Calculated properties

Calculations on In2O3 etching by aqueous HF2⁻ plus NH4⁺ (cluster In(OH)2(H2O)-OIn(OH)2(H2O), In-O bond broken) (with 3 extra waters treated explicitly, 1 mol L⁻¹ preassembled etchant, metal first coordinates the incoming group) with ωB97M-V/SMD//B3LYP-D4 (remark: this method missed its lab check; rough, as its top isn't a saddle; the metal has fewer neighbors than in many solids, so may react far more easily than its film; the metal may hold too few waters; ωB97M-V's barriers on metals are below measured ones; forms with a further bridge, which can be much lower, were left out) yield an activation free energy at 25 °C (largest rise from the reactants or any earlier minimum) of 47.7 kJ mol⁻¹ and a log10(k_Eyring/s⁻¹) per bond at 25 °C with 1 mol/L pre-associated etchant of 4.4.